formula; space group; functional; result
orthorhombic Ba3P4; Fdd2, no. 43; r2SCAN+rVV10; bulk modulus 40 GPa
Zr10IrSb5; I422; DFT (r2SCAN); "elastic constant (C11) 228 GPa; elastic constant (C12) 101 GPa; elastic constant (C13) 70.0 GPa; elastic constant (C33) 193 GPa; elastic constant (C44) 39.4 GPa; elastic constant (C66) 82.4 GPa"
magnesium titanate perovskite; Pnma, no. 62; DFT (r2SCAN); mean electron mass 1.20 electron masses
C12H7FO3; P-1; r2SCAN+rVV10; "nearest neighbours (C–H) 1.08 Å; nearest neighbours (C–O) 1.21 Å; nearest neighbours (C–C) 1.36 Å; nearest neighbours (C–F) 1.36 Å"
Ag2Cr2SnS6; C2/m; DFT (r2SCAN); elastic constant (C46) 2.5 GPa
orthorhombic Zr2BC; Cmcm, no. 63; DFT (r2SCAN); "unscreened plasma energy of free electrons 3.73 eV; least unscreened plasma energy over polarisations 2.90 eV; lowest plasmon 19.77 eV; sunlight absorbed by an opaque piece 53 %; daylight through a 10 nm film 29 %; width of hyperbolic range 0.05 eV"
SrMg; C2/m; DFT (r2SCAN); "interband ε2 (3 eV) 4.9; interband ε2 (5 eV) 1.8"
tetragonal GeSi2P4; P-42m, no. 111; DFT (r2SCAN); "interband ε2 (3 eV) 7.0; interband ε2 (5 eV) 20"
tetragonal RhFeScSi2; I-4m2, no. 119; DFT (r2SCAN); "field gradient Vzz (Sc) -2.04 ×10²¹ V/m²; field gradient's asymmetry (Sc) 0.04; quadrupole coupling size (Sc) 10.9 MHz; highest NQR line (Sc) 2.33 MHz; field gradient Vzz (Fe) 3.07 ×10²¹ V/m²; field gradient's asymmetry (Fe) 0.09"
orthorhombic RhLaAs2; Cmcm, no. 63; DFT (r2SCAN); "unscreened plasma energy of free electrons 4.00 eV; least unscreened plasma energy over polarisations 2.37 eV; lowest plasmon 15.42 eV; sunlight absorbed by an opaque piece 47 %; daylight through a 10 nm film 29 %; width of hyperbolic range 0.00 eV"
trigonal InCu8Mg3; P3m1, no. 156; DFT (r2SCAN); "mean Bader charge (Mg) 1.58 e; mean Bader charge (Cu) -0.60 e; mean Bader charge (In) 0.04 e"
monoclinic In5Ni2Zr2Hf2; P2/m, no. 10; DFT (r2SCAN); "mean Bader basin volume (Hf) 15.6 Å³; mean Bader basin volume (Zr) 16.2 Å³; mean Bader basin volume (Ni) 16.7 Å³; mean Bader basin volume (In) 24.9 Å³"